ordered KAl$_{0.5}$In$_{0.5}$Sb (Cm, No. 8), 1 + 1 superlattice by PET-OMAD-S (machine-learned potential) -> elastic Debye temperature 153.3 K
CuPdTe$_{4}$ (P2/m, No. 10) by DFT (PBEsol) -> elastic Debye temperature 229.7 K
AlLaSe$_{2}$ (Pm, No. 6) by r2SCAN meta-GGA -> elastic Debye temperature 304.8 K
ordered Mg$_{0.5}$Zn$_{0.5}$S (P3m1, No. 156), 2 + 2 superlattice by HISS -> elastic Debye temperature 362.9 K
S4SeSr6Te (C2) by PET-OMat-S (machine-learned potential) -> elastic Debye temperature 283.7 K
MgAsP (I2$_{1}$2$_{1}$2$_{1}$, No. 24), 1 + 1 superlattice by r2SCAN meta-GGA -> elastic Debye temperature 315.5 K
ordered Si$_{0.5}$Sn$_{0.25}$Ge$_{0.25}$ (P-4m2, No. 115), 2 + 2 superlattice by DFT (PBEsol) -> elastic Debye temperature 372.5 K
Fe3CoAl2In2 (P4mm), 2 + 2 superlattice by SevenNet-l3i5 (machine-learned potential) -> elastic Debye temperature 405.4 K
ordered Sr$_{0.5}$Ca$_{0.5}$O (R-3m, No. 166), 1 + 1 superlattice by AM05 -> elastic Debye temperature 524.7 K
GaFeCr$_{2}$ (Immm, No. 71) by SevenNet-0 (machine-learned potential) -> elastic Debye temperature 437.3 K
SrAgBiS3 (P21/m) by SevenNet-0+D3(BJ) (machine-learned potential) -> elastic Debye temperature 211.0 K
U2CuAuSn2 (P-6m2), 1 + 1 superlattice by MACE-MPA-0 (machine-learned potential) -> elastic Debye temperature 187.0 K